PBEsol predicts that Fe2MnPt8 (C2/m) has a lowest optical-branch frequency at the BZ center (negative for an imaginary mode) of 76.30 1/cm. SevenNet-0 (machine-learned potential) predicts that EuFSbZn (P4/nmm) has a lowest optical-branch frequency at the BZ center (negative for an imaginary mode) of 41.32 1/cm.